DFT results

According to r2SCAN+rVV10, monoclinic MnNi4Si5Ge (space group Cm) has a net moment of 0.38 μB per atom.

At the vdW-DF2 level, Zn at the In position (site 2 of 4) in orthorhombic Ba2In5Ga3 (space group C222) (1 out of 15) (remark: doubtful: it includes the strain energy of another functional's geometry) shows a substitution energy of -0.07 eV.

According to DFT-HSE06, the (11-20) surface of ZnAlAsS (space group R3m) (9.8 Å film) has an ionization potential of 6.05 eV.

According to DFT-r2SCAN, monoclinic Ga2NP(010) (space group Cm) (5.3 Å thick layer) has a surface energy of 0.87 J/m².

At the AM05 level, a neutral Ge vacancy (site 2 of 3) in Ge5Si7 (space group P2) (48-atom cell, Ge-rich) (remark: doubtful: it includes the strain energy of another functional's geometry) shows a defect formation energy of 3.13 eV.

At the DFT-PBEsol level, a neutral Ga vacancy (site 2 of 2) in InGa2Al3P6 (space group P3m1) (48-atom cell, from the pure elements) shows a defect formation energy of 4.24 eV.

According to DFT-HSE06, B at the C position (site 3 of 7) in monoclinic silicon carbide (SiC) (space group Cm) (14.3% B substitution) has a density of states within about 0.4 eV of the Fermi level of 0.103 states/eV per atom.

At the WC level, a neutral Ca vacancy in trigonal CaYNi2As2 (space group P-3m1) (24-atom simulation cell) shows a density of states within about 0.4 eV of the Fermi level of 0.719 states/eV per atom.

At the DFT-r2SCAN level, the (100) surface of MgIrZn2 (space group I4/mmm) (3.8 Å film) shows a work function of 3.14 eV.

At the DFT-PBEsol level, monoclinic Hg8S6TeSe (space group Pm) shows an energy of mixing from Hg4S3Se and Hg4S3Te in the Pmn21 structure of 1.381 meV/atom.

At the mBEEF level, the (100) surface of Ti4Al (space group Imma) (8.8 Å film) shows a work function of 4.20 eV.

At the PBEsol+DMFT level, Pd substituting for Sn in alpha-SnS (space group Pnma) (1 in 16) shows a largest lasting moment of a d shell in the paramagnet of 0.052 μB and a largest instantaneous moment of a d shell of 0.759 μB.

According to r2SCAN+SOC, a neutral H interstitial in Sr2Rh4CuSb3 (space group P-4m2) (30-atom cell) has a density of states within about 0.4 eV of the Fermi level of 0.603 states/eV per atom.

At the DFT-HSE06 level, Lu at the Ca position in trigonal SrCa2As2 (space group P-3m1) (1 out of 12) (remark: doubtful: it includes the strain energy of another functional's geometry) shows a substitution energy of 0.74 eV.

According to PBEsol+DMFT, tetragonal molybdenum digermanide has a largest lasting moment of a d shell in the paramagnet of 0.052 μB, a largest instantaneous moment of a d shell of 1.711 μB and a mass enhancement of the quasiparticles of 1.069.

At the DFT (LDA) level, a neutral Sb-on-In antisite in a sheet of InSbSe3 (35-atom simulation cell) (remark: doubtful) shows an ionization potential of 5.47 eV.

According to DFT-PBEsol, the (110) surface of NaO3Cl (space group P213) (9.3 Å film) has an electron affinity of 1.49 eV.

According to DFT (LDA), a (101) slab of tetragonal copper aluminium diselenide (CuAlSe2) (space group P4_2/m) (8.3 Å thick layer) has an electron affinity of 3.78 eV.

According to BEEF-vdW, the (101) surface of Zn2SiO4 (space group I-42m) (12.1 Å film) has an electron affinity of 4.60 eV.

According to DFT (LDA), the (001) surface of K2NbCl2Br4 (space group C2/m) (11.8 Å film) has a density of states within about 0.2 eV of the Fermi level of 1.091 states/eV per atom.

At the DFT-HSE06 level, a neutral Ta vacancy in MgTaRuCo (space group F-43m) (32-atom cell) shows a density of states within about 0.4 eV of the Fermi level of 0.335 states/eV per atom.

According to r2SCAN+D3(BJ)-ATM, In3Al2Ga2P2As5 (space group Cm) has an energy of formation of -0.46 eV per atom.

At the DFT-PBEsol level, L21 TmPd2In shows a lattice constant a of 6.669 Å.

At the TASK level, a (11-20) slab of hexagonal thallium(I) bromide (TlBr) (space group P6_3/mmc) (11.2 Å thick layer) shows an electron affinity of 1.52 eV.